Computed values

When K2Ag2CuPdS4 in Cm (in the K2Na2CuPdS4 lattice) is calculated with r2SCAN (remark: doubtful: a control may not isolate what it is meant to, or may not be quite as described), the DOS within ~0.2 eV of E_F is 0.229 states/eV per atom. When TeSe2 in C2 is calculated with rVV10, the G_VRH is 15.96 GPa, the isotropic Young's modulus in the Voigt–Reuss–Hill (VRH) scheme is 40.17 GPa and the Hill-averaged Poisson ratio is 0.259. When HfAl2F8 in C2/m (+1% (010) biaxial strain) is calculated with TM, the directionally averaged hole effective mass (harmonic mean) is 1.925 m0. When In3PAsSb in Pm (+1% biaxial strain in the (001) plane) is calculated with PET-OMAD-S (machine-learned potential), the atomic volume is 29.6 Å³ per atom. We ran PBEsol on Sc3Ag3VTe8 in R-3m (P = 3 GPa) and found that its magnetic moment per atom is 0.11 μB per atom. We ran r2SCAN on VSe in P63/mmc (-1.2% (10-10) biaxial strain) (remark: not the ground state) and found that its magnetic moment per atom is 1.49 μB per atom. We ran TASK on CClN in R3m (remark: doubtful) and found that its conduction-band effective mass is 2.08 m0. When PuF3 in P63/mmc is calculated with HSE06, the magnetic moment per atom is 1.25 μB per atom. When Ga2Al3As4Sb in Imm2 is calculated with PET-OMat-S (machine-learned potential), the atomic volume is 24.9 Å³ per atom. When TaZr2Ru4Ge2Si2 in Immm is calculated with optB88-vdW, the calculated band gap is 0.00 eV. We ran PBEsol on CaMgPH in R-3m and found that its bulk modulus is 53 GPa. When Ir4MgZnAl2 in I4/mmm is calculated with r2SCAN, the E_f is -0.73 eV/atom. We ran PBEsol on Ba2Bi2O7 in C2/m and found that its atomic volume is 21.4 Å³ per atom. We ran PBEsol on Lu4Co2Sn5 in C2/m (remark: without LO-TO splitting) and found that its highest optical phonon frequency at Γ is 261 cm-1. We ran HSE06 on Rb2KAs in P63/mmc (+1% biaxial (0001) strain at constant perpendicular cell length) and found that its calculated min. direct gap is 0.558 eV, its E_strain is 0.724 meV/atom and its mean in-plane stress σ_∥ (positive = tensile) is 0.323 GPa. We ran TASK on Co6CAs2 in P-31m (P = 10 GPa) and found that its magnetic moment per atom is 0.79 μB per atom.